At the r²SCAN level, Sr12Zn5In in Immm shows an In local moment of 0.05 Bohr magnetons.

According to r²SCAN, V4C2SbAs in P-6m2 has a Neel temperature of 166 K, a T_ord (mean field) of 266 K, a Weiss constant θ of 264 K and a width of the magnon spectrum of 342 meV.

At the r2SCAN+rVV10 shifted to the HSE06 gap level, AgZn2InTe4 in I-42m shows a refractive index n (λ → ∞) of 2.86, a high-frequency dielectric constant of 8.20, an index of refraction n for 589 nm light of 3.30, a birefringence Δn at long wavelengths of 0.006, a birefringence (λ = 589 nm) of 0.034 and a lowest photon energy with direct absorption coefficient α_dir ≥ 1 μm⁻¹ of 1.59 eV.

At the r²SCAN level, Ti₂Ni₄Ga₃ in C2/m shows a n(Ga 4p) per atom summed over filled states of 2.6 and a Ga 4p-band center vs. E_F (occupied states) of -3.74 eV.

According to r2SCAN+rVV10, Rb₂TbBiSe₄ in P2/m (remark: 4f levels left out) has a calculated E_g^dir of 2.25 eV.

According to r2SCAN+rVV10, Ba₄Zr₃S₁₀ in I4/mmm has a m_e* (∥ ab) of 0.20 m0.

At the HSE level, CsTiCl₃ (cesium titanium trichloride) in C2/m shows a calculated energy gap of 2.48 eV.

At the r2SCAN+U+rVV10 level, RbAgMnCl₆ in C2 shows an effective mass of electrons of 16.00 m0.

At the r²SCAN level, Sr₂MgGa₃ in Fmmm shows an E_form of -0.42 eV/atom.

At the HSE level, Sc₃NpS₆ in P2₁/m shows a calculated energy gap of 0.89 eV.

At the r2SCAN+rVV10 level, LaPd2Bi2 in P4/nmm shows an imaginary part of the interband dielectric function at 0.5 eV of 69, an imaginary part of the interband dielectric function at 0.75 eV of 43, an imaginary part of the interband dielectric function at 1 eV of 29, an imaginary part of the interband dielectric function at 1.25 eV of 19, an imaginary part of the interband dielectric function at 1.5 eV of 15 and an imaginary part of the interband dielectric function at 2 eV of 17.

According to r²SCAN, Ti3TaIn2 in P4/mmm has a calculated energy gap of 0.00 eV.

According to r2SCAN+rVV10, Mg₂Al₂Po₅ in P3̄m1 has a basal-plane hole effective mass of 0.61 m0.

At the r²SCAN level, La₂ScInO₆ in P2₁/c shows a ⟨V_Bader⟩(La) of 18.2 Å3, a ⟨V_Bader⟩(Sc) of 8.2 Å3, a ⟨V_Bader⟩(In) of 11.2 Å3 and a ⟨V_Bader⟩(O) of 13.5 Å3.

According to r²SCAN, KBeP in C2/m has a V_zz(K) of 0.82 ×10²¹ V/m², a K quadrupolar asymmetry parameter η_Q of 0.84, an absolute value of the nuclear quadrupole coupling constant of potassium of 1.20 MHz, a highest nuclear quadrupole resonance frequency of potassium of 0.664 MHz, a V_zz(Be) of 0.90 ×10²¹ V/m² and a Be quadrupolar asymmetry parameter η_Q of 0.22.

At the HSE level, Sr4GaRuO8 in Cmmm shows a calculated E_g^dir of 2.82 eV.